Calculations on HfGeTiO₆ (Imm2) with MACE-MPA-0 (machine-learned potential) yield a lowest zone-center optical phonon frequency (negative if imaginary) of -235.2 cm^-1.

With optB88-vdW, we obtain for Ga₂InP₃ (P3m1) (-2.25% biaxial strain in (0001), no Poisson relaxation) an orientationally averaged effective hole mass (harmonic average) of 0.223 m_e.